Calculations on gaseous MoCpCl(CO)2 (name: dicarbonylchloro(cyclopentadienyl)molybdenum) with ωB97M-V without VV10//ωB97X-D3(BJ) (remark: a ground state's spin is unsure) yield a μ of 4.99 D.

Calculations on RuCp2 adsorbed on bare Ti(0001) (coverage 0.84 per nm², reacted: split into RuC10H8 (on Ti) and 2 × H (on Ti), 1 Ru-C and 2 C-H bonds opened) with r²SCAN+rVV10 (remark: this method missed its lab check; the slab's magnetism is unchecked; the slab's magnetism is probably much exaggerated; other products may be lower) yield a reactive adsorption energy from the gas (negative if exothermic) of -5.96 eV.

With scalar-relativistic r²SCAN, we obtain for the He–Bi pair (neutral atoms, isolated) (lowest state found, head-on (180° c.m. scattering), c.m. energies) (remark: not checked against measurements; lacks spin-orbit coupling, which matters here) a r$_{min}$(E = 1 eV) of 2.157 Å, a r$_{min}$(E = 3 eV) of 1.683 Å, a r$_{min}$(E = 10 eV) of 1.274 Å, a r$_{min}$(E = 30 eV) of 0.998 Å and a r$_{min}$(E = 100 eV) of 0.721 Å.

Calculations on a lone Rh adatom on a double pseudomorphic Ru layer supported on Rh(111) with transition-state theory on RPBE with PBEsol's prefactor (remark: not checked against measurements; the added element's arrangement is assumed) yield a hop frequency per pathway in the easiest direction at 25 °C of 210000 s⁻¹, a hop frequency per pathway in the easiest direction at 100 °C of 5.8e+06 s⁻¹, a hop frequency per pathway in the easiest direction at 250 °C of 2.6e+08 s⁻¹ and a hop frequency per pathway in the easiest direction at 400 °C of 2.1e+09 s⁻¹.

Calculations on monoclinic HfO$_{2}$ with a (111) twin boundary with r2SCAN (remark: from thin grains and few k-points, so it can be tenths of an eV off; the two grains' band edges are offset, which narrows the gap) yield a highest occupied eigenvalue relative to the bulk VBM of 0.24 eV and a lowest empty level relative to the bulk CBM of 0.15 eV.

With r²SCAN + T-matrix and Boltzmann transport, we obtain for $\mathrm{Mg_{C}}$ in C (carbon) (Fd$\bar{3}$m, #227) (1×10²⁰ cm⁻³ of defects in the -2 charge state, neglecting phonon-carrier scattering) (remark: this method missed its lab check on dopants that give free carriers) a κ$_{L}$ reduction at 300 K of 72 % and an added lattice thermal resistivity Δ(1/κ$_{L}$) at 300 K of 1.1 m K/kW.

Calculations on the reaction HfCl4 → HfCl3* + Cl* (dissociative adsorption) on uncovered InP(110) surface (1.47 nm² slab cell) with RPBE//r²SCAN+rVV10 (remark: r2SCAN+rVV10 missed its lab check on barriers) yield a forward reaction barrier from the adsorbed state of 0.41 eV, a transition state energy with respect to the isolated reactants of 0.35 eV and an activation energy of the reverse reaction of 0.05 eV.

Calculations on gaseous MoH5 (name: molybdenum pentahydride) with ωB97M-V without VV10//ωB97X-D3(BJ) (remark: not checked against measurements) yield a mean static electronic polarisability of 7.39 Å³.

With vdW-DF2, we obtain for XeF2 adsorbed on bare Ru(0001) (coverage 0.99 per nm², reacted: split into Xe (on Ru) and 2 × F (on Ru), 2 Xe-F bonds opened) (remark: the same calculation in r2SCAN+rVV10 missed its lab check) a reactive adsorption energy from the gas (negative if exothermic) of -4.91 eV.

With r²SCAN+rVV10 on rescaled r²SCAN geometries, we obtain for the S–vacancy complex in Mo (molybdenum) (Im$\bar{3}$m, #229) (vacancy creation plus S insertion from a S$_{2}$ gas reservoir, S–Mo coordination number 13) (remark: not checked against measurements) a solution energy E$_{sol}$ excluding zero-point energy of 0.59 eV and a solution energy including r2SCAN zero-point energy of 0.60 eV.

With ωB97M-V//ωB97X-D3(BJ), we obtain for gaseous OsO3⁻ (anion of: osmium trioxide) a spin multiplicity of the lowest electronic state of 2.

With LDA on PBEsol geometries, we obtain for B randomly substituted for Si in NiSi (nickel monosilicide) (Pnma, #62) (concentration 6% on the silicon sublattice, 3.1 per 100 sites overall) a Fermi-level DOS per atom of 0.27 states/(eV atom).

With ωB97M-V/SMD//B3LYP-D4, we obtain for the aqueous reaction in which H$_{2}$O$_{2}$ oxidizes the silicon–silicon bond of SiF$_{2}$-Si on an edge of the hydrogen-capped ten-silicon cage representing the silicon (100) face (3 extra explicit H2O, [etchant] = 1 M, multistep oxidation pathway) (remark: this method missed its lab check) a largest free energy barrier at 25 °C measured from the reactants or any preceding minimum of 57.7 kJ/mol, a lg(k/s⁻¹) per bond from Eyring theory at 25 °C and c(etchant) = 1 mol/L of 2.7 and an Eyring log(k$_{2}$/M⁻¹ s⁻¹) per bond at 25 °C and infinite dilution of 2.7.

With r²SCAN-D4//PBE0-D3(BJ), we obtain for the gas-phase reaction AlH2(N(CH3)2) → AlH2(CH3NCH2) + H (remark: not checked against measurements) a molar reaction enthalpy at 298 K of 356.9 kJ/mol.

Calculations on the aqueous species Au(NH$_{3}$)$_{2}$(H$_{2}$O)$_{2}$³⁺ (square-planar geometry, singlet state) with ωB97M-V/SMD//B3LYP-D4 with 12 explicit outer waters (remark: a structure keeps a stray imaginary mode) yield a total IAO charge of the explicit outer hydration shell of 0.77 e.

With optB88-vdW//rev-vdW-DF2, we obtain for cyclo[C(CH2CH3)(SiI3)CHCHCHCH] adsorbed on Si-terminated NiSi2(111) (remark: the same calculation in rev-vdW-DF2 missed its lab check on binding energies) an adsorption Gibbs free energy ΔG$_{ads}$(T, p) at T = 200 °C and p = 10 Pa, harmonic approximation of 0.36 eV, an adsorption Gibbs free energy ΔG$_{ads}$(T, p) at T = 300 °C and p = 10 Pa, harmonic approximation of 0.69 eV and an adsorption Gibbs free energy ΔG$_{ads}$(T, p) at T = 400 °C and p = 10 Pa, harmonic approximation of 1.01 eV.